Calculated properties

r2SCAN+rVV10 gives the reaction TiI4 → TiI3* + I* at a full inhibitor layer of aniline (bound by aniline → C6H6N* + ½ H2; 5.4 per nm²), less one molecule per cell, on bare (111) face of copper (supercell area of 1.48 nm²) (remark: not checked against measurements) an E_TS relative to the separated reactants of 0.21 eV, a surface reaction barrier starting from the adsorbed state of 0.68 eV, an E_TS(inhibited) − E_TS(uninhibited), each at its best site of 3.25 eV and a ΔE, separated reactants → adsorbed products of -0.77 eV.
ωB97M-V//r2SCAN+rVV10 gives the reaction O-H* + HfCl4 → O-HfCl3* + HCl at a full inhibitor layer of 1,2,4-triazole (bound by triazole + OH* → C2H2N3* + H2O; 4.2 per nm²) on amorphous HfO2 surface bearing 6.7 OH groups per nm² (supercell area of 1.19 nm²) (remark: not checked against measurements; from a constrained structure, not a true saddle; one patch of a glass that a learned potential made) an E_TS relative to the separated reactants of 1.31 eV, a surface reaction barrier starting from the adsorbed state of 2.83 eV and an E_TS(inhibited) − E_TS(uninhibited), each at its best site of 2.92 eV.